compound  system  theory  remark  result
Re(0001) with 5.7 Cl per nm² on its terrace  etch step *ReCl4 + *Cl → ReCl5(g) (the Re is an adatom, and takes Cl from the terrace), 1.05 nm² cell  RPBE//r²SCAN+rVV10  not checked against measurements; the open-shell product is less sure; the saddle may be that of another motion  E_a,overall (largest rise from any state to a later one, incl. desorption) 1.60 eV
NH3* dissociation to NH2* + H* on the CoSi2(110) surface exposing both Co and Si  -  harmonic transition-state theory on rev-vdW-DF2  this method missed its lab check on barriers  log10 of the forward rate constant in s⁻¹ at 200 °C 3.1; log10 of the forward rate constant in s⁻¹ at 300 °C 4.7; log10 of the forward rate constant in s⁻¹ at 400 °C 5.8; log10 of the site-normalized backward rate constant in s⁻¹ at unit coverages, 300 °C 2.3; reactive sticking coefficient at 300 °C (log10) -2.5
gas-phase reaction TaHCl4 → TaCl3 + HCl  -  transition-state theory on ωB97M-V//PBE0-D3(BJ)  not checked against measurements; the program warned about an electronic state  log10 of the high-pressure-limit rate constant in s⁻¹ at 200 °C -12.3; log10 of the high-pressure-limit rate constant in s⁻¹ at 300 °C -7.7; log10 of the high-pressure-limit rate constant in s⁻¹ at 400 °C -4.5
formation of SiH2F* and an adsorbed hydrogen atom from SiH3F* on silicon-terminated C49-type TiSi2(021) (Miller indices for a < c < b)  -  harmonic transition-state theory on rev-vdW-DF2  this method missed its lab check on barriers  log10 of the forward rate constant in s⁻¹ at 200 °C 11.4; log10 of the forward rate constant in s⁻¹ at 300 °C 11.6; log10 of the forward rate constant in s⁻¹ at 400 °C 11.7; log10 of the site-normalized backward rate constant in s⁻¹ at unit coverages, 300 °C 3.9; reactive sticking coefficient at 300 °C (log10) -1.2